Calculated properties

Crystal  Symmetry  Case  Functional  Remark  Result
Ag3 Au8  #12  (1 0 0) facet, 4.4 Å thick  PBEsol  -  density of states within about 0.2 eV of the Fermi level 0.287 states/eV per atom
YNb2Al4  I4/mmm  Ta substituting for Nb, 1 in 8  PBEsol  -  substitution energy 0.16 eV
Ga2AlAs3  P21  neutral Ga-on-Al antisite, 72-atom cell, from the pure elements  LDA  doubtful: it includes the strain energy of another functional's geometry  defect formation energy 0.33 eV
BaAg2Bi2  P-1  -  PBEsol  -  density of states within about 0.4 eV of the Fermi level 0.330 states/eV per atom